DFT results

rev-vdW-DF2 gives TiBr adsorbed on Si-terminated C54-TiSi2(111) precovered with 8.8 Si per nm² (1.36 nm² cell) a shortest bond from adsorbate Ti to surface Si of 2.46 Å, a shortest bond from adsorbate Ti to surface Ti of 3.20 Å and a Ti-Br bond length within the adsorbate of 2.37 Å.